DFT results

1. cristobalite-like GeSe2 (I-42d), Sb on Se's site: DD-RSH-CAM distance from the Sb atom to its nearest neighbour, Ge (charge +1) 2.69 Å, displacement of the Sb atom from the lattice site (charge +1) 0.93 Å, distance from the Sb atom to its nearest neighbour, Ge (charge 0) 2.61 Å, displacement of the Sb atom from the lattice site (charge 0) 0.46 Å, distance from the Sb atom to its nearest neighbour, Ge (charge -1) 2.54 Å, displacement of the Sb atom from the lattice site (charge -1) 0.36 Å
2. aqueous oxidation of the Si-As bond of Si(OH)3-AsH2 (a cluster model of arsenic-doped silicon) by peracetic acid, 3 more waters included explicitly, 1 mol dm⁻³ etchant, oxidation proceeds stepwise: ωB97M-V/SMD//B3LYP-D4 (remark: this method missed its lab check; B3LYP-D4 and ωB97M-V disagree, so the saddle may be misplaced) gas-phase electronic part of the Gibbs energy barrier at 25 °C 26.9 kJ/mol, continuum solvation part of the Gibbs energy barrier at 25 °C 0.6 kJ/mol, zero-point part of the Gibbs energy barrier at 25 °C 5.4 kJ/mol, thermal enthalpy part of the Gibbs energy barrier at 25 °C -1.0 kJ/mol, entropic (-TΔS) part of the Gibbs energy barrier at 25 °C 56.3 kJ/mol
3. hydroxylated m-HfO2(-111), OH_t = 2.3 nm⁻² and OH_br = 2.3 nm⁻² (t = terminal, br = bridging), reaction O-Hf(C5H5)(NMe2)2* + H2O → O-Hf(C5H5)(NMe2)(OH)* + HNMe2 (co-reactant's ligand exchange; following O-H* + HfCp(NMe2)3 → O-Hf(C5H5)(NMe2)2* + HNMe2; the grafted Hf is bonded to two O of the surface), 1.31 nm² supercell: HSE06-D3(BJ)//r²SCAN+rVV10 (remark: not checked against measurements; includes a rearrangement after desorption) desorption energy of the gaseous product -1.04 eV
4. GaAs, missing arsenic atom (v_{As}), charge 0, spin 1/2, about Cs symmetry, nucleus: As with 4 Ga at 2.44 to 2.51 Å, 5.99 Å from the atom with the most spin, mean of 2 alike: DD-PBE0 on HSE06 geometries (remark: this charge is never the stable one) quadrupole coupling eQVzz/h of ⁷⁵As -23.2 MHz, net spin on the atom (in its Voronoi cell) 0.025 electrons
5. dissociation of adsorbed CHCHCCHCH into adsorbed CHCHC and C2H2 on the Si-terminated NiSi2(111) surface: rev-vdW-DF2 (remark: not checked against measurements) reaction energy (each species adsorbed separately) 0.92 eV
6. isolated Rh adatom at a close-packed step edge of Ta(110): r²SCAN+rVV10 (remark: this method missed its lab check on barriers; the program warned about an electronic state; the slab's magnetism may be an artefact) hopping barrier on the upper terrace 0.634 eV, barrier for descending the step by a hop, from its upper edge 1.611 eV, Ehrlich-Schwoebel barrier by a hop (descent saddle less terrace saddle) 1.015 eV, barrier for descending the step by exchange, from its upper edge 0.907 eV, Ehrlich-Schwoebel barrier by exchange (descent saddle less terrace saddle) 0.311 eV
7. Mo(ads) on tetragonal MoSi2(112), Si-terminated: rev-vdW-DF2 shortest bond from adsorbate Mo to surface Si 2.47 Å, shortest bond from adsorbate Mo to surface Mo 3.20 Å
8. the gas-phase dissociative electron attachment e⁻ + Nb(SH)3 → Nb(SH)2⁻ + SH: B2GP-PLYP-D3(BJ)//ωB97X-D3(BJ) (remark: not checked against measurements; a ground state's spin is unsure; the neutral has a lower form) thermochemical threshold energy at 0 K 2.22 eV
9. borophosphosilicate glass with three B and two P to 14 Si (modelled as Si28B6P4O75), reaction P-O + H2 → P-H + H-O of one molecule with one P-O bond, at one 1.57 Å bond picked for a low product, with the attacked P bonded to 4 O, and the leaving O to 1 P and 1 Si at an angle of 163° to the bond: r²SCAN+rVV10 (remark: the glass is a bond-switching model) zero-point correction to the energy of the molecule beside the bond before it reacts (relative to the free gas and the empty glass) 0.07 eV, zero-point correction to the reaction energy (from the free gas and the empty glass) 0.28 eV
10. interstitial H at the coincidence interface of B20 CoSi(001) with two sheets of graphene, one solute atom per 0.77 nm², matched at 4:15 surface cells, rotated by 15°, graphene strained by 0.8% and -3%: r²SCAN+rVV10 (remark: the same calculation in r2SCAN missed its lab check; an idealized interface, with no sites tried inside the graphene; may not be fully relaxed; the host has moments that may be an artifact; the interface was relaxed in a higher electronic state) Rice-Wang change in the work of separation per solute atom (negative if embrittling) (solute on the CoSi fracture surface) -0.21 eV, change in the work of separation per area (solute on the CoSi fracture surface) -0.04 J/m²
11. the gas-phase ion-pair formation e⁻ + InMe2(StBu) → InMe(StBu)⁺ + CH3⁻ + e⁻: r²SCAN-D4//ωB97X-D3(BJ) (remark: not checked against measurements) thermochemical threshold energy at 0 K 8.63 eV
12. B substituting for Sn in free-standing monolayer 1T-SnS2: HSE06 (remark: not checked against measurements) formation energy when neutral (from α-B and α-Sn) 2.25 eV
13. gas-phase ion-pair formation e⁻ + Ta(OMe)4 → Ta(OMe)3⁺ + OCH3⁻ + e⁻: r²SCAN-D4//ωB97X-D3(BJ) (remark: not checked against measurements) thermochemical threshold energy at 0 K 8.06 eV
14. Be-doped rock-salt MgO (1 Be replacing Mg in 16 formula units), (111) epilayer, biaxial strain +2%, SG Cm: LDA (remark: not checked against measurements) strain energy relative to the stress-free cell 16.5 meV per formula unit, mean in-plane stress (positive if tensile) 7.1 GPa
15. bare C54-TiSi2(001), reaction MoCl5 → MoCl4* + Cl* at a full inhibitor layer of trimethoxy(propyl)silane (bound by Si(nPr)(OMe)3 → SiC5H13O2* + CH3O*; 1.3 per nm²), 1.57 nm² cell, gas at 10 Pa: transition-state theory on rev-vdW-DF2//r²SCAN+rVV10 (remark: not checked against measurements; an unconfirmed saddle; its electronic state is in doubt; other bonds change too; the inhibitors move aside, over an unknown barrier; the product can fall back, so it assumes a further step that takes 1 s; the slab has a lower form; with estimated vibrations) log10 of the net rate per site in s⁻¹, ignoring competing reactions (250 °C) 3.8, log10 of the net rate per site in s⁻¹, ignoring competing reactions (400 °C) 3.5, log10 of the net rate per site in s⁻¹, ignoring competing reactions (550 °C) 3.2
16. gaseous nPrOH, name: 1-propanol: binary-encounter-Bethe (BEB) theory on Hartree-Fock orbitals with an ωB97M-V threshold (remark: not checked against measurements) electron-impact ionization rate coefficient (Maxwellian electrons, kT = 2 eV) 1.2e-16 m³/s, electron-impact ionization rate coefficient (Maxwellian electrons, kT = 3 eV) 1.2e-15 m³/s, electron-impact ionization rate coefficient (Maxwellian electrons, kT = 5 eV) 9.7e-15 m³/s, electron-impact ionization rate coefficient (Maxwellian electrons, kT = 10 eV) 5.8e-14 m³/s